First-principles data

When C₅H₁₃Cl₃N₂Cd [P2₁, #4] is calculated with SevenNet-0+D3(BJ) (machine-learned potential), the formation energy per atom is -0.45 eV/atom.
When Sn2TiSe3Te3 [P3m1] is calculated with r²SCAN+rVV10, the formation energy per atom is -0.50 eV/atom.
When BaCrS2 [P4/nmm] is calculated with GGA-PBEsol, the formation energy per atom is -1.32 eV/atom.
We ran r²SCAN+D3(BJ) on AsGa₅P₂Sb₂ [Imm2, #44] and found that its formation energy per atom is -0.31 eV/atom.
We ran GGA-PBEsol on Ti4IrAu [P4/mmm] and found that its formation energy per atom is -0.54 eV/atom.
We ran PET-OMat-S+D3(BJ) (machine-learned potential) on In6TeSe2S3 [P3m1] and found that its formation energy per atom is -0.49 eV/atom.
When BIn₂N₄Sc [R3m, #160] is calculated with PET-OMAD-S (machine-learned potential), the formation energy per atom is -0.32 eV/atom.
We ran GGA-PBEsol on Au₂SeTe₂ [C2/m, #12] (remark: doubtful: the cells may differ in a second way, such as a distortion that only some of them made, so their differences needn't come from the stated change) and found that its formation energy per atom is -0.04 eV/atom.